DFT results

[r²SCAN] hexagonal BeBaGeO4 (P6_3, No. 173): enthalpy of formation = -2.63 eV/atom
[r2SCAN+rVV10] monoclinic Cs2GeTe3 (C2/m, No. 12): enthalpy of formation = -0.80 eV/atom
[r²SCAN] V3O7 (C2/m): enthalpy of formation = -2.51 eV/atom; vs experimental value: V3O7 (C2/c): formation enthalpy = -2327.9 kJ/mol, or -2.4127 eV/atom (298 K)
[GGA-PBEsol] orthorhombic Cu3Ni2Y (Imm2, No. 44): enthalpy of formation = -0.24 eV/atom
[HSE] rhombohedral Sn8NaK7O12 (R32, No. 155): enthalpy of formation = -1.41 eV/atom
[r²SCAN] hexagonal GaCuLa4As2F2 (P6_3/mmc, No. 194): enthalpy of formation = -2.07 eV/atom
[r²SCAN] trigonal Ta4Sn5O15 (P-3m1, No. 164): enthalpy of formation = -2.28 eV/atom
[r2SCAN+rVV10] orthorhombic Ta2Ra2O7 (Cmcm, No. 63): enthalpy of formation = -3.26 eV/atom
[GGA-PBEsol] orthorhombic NiCa2Si3 (Pmmn, No. 59): enthalpy of formation = -0.62 eV/atom
[r2SCAN+rVV10] Tl2CdGeTe4 (I-42m): enthalpy of formation = -0.33 eV/atom
[r2SCAN+U] triclinic V7Nb7NiAsO32 (P1, No. 1): enthalpy of formation = -2.62 eV/atom
[r2SCANh] rhombohedral BiTi2TaP6O24 (R3, No. 146): enthalpy of formation = -2.52 eV/atom
[r²SCAN] orthorhombic Al3MoZr2 (Cmcm, No. 63): enthalpy of formation = -0.48 eV/atom
[HSE] tetragonal In2CdGeN4 (I-42m, No. 121): enthalpy of formation = 0.05 eV/atom
[r²SCAN] tetragonal Au2ZnO4 (I4_1/amd, No. 141): enthalpy of formation = -0.51 eV/atom
[r²SCAN] rhombohedral Pb3Ge2Se6 (R-3c, No. 167): enthalpy of formation = -0.48 eV/atom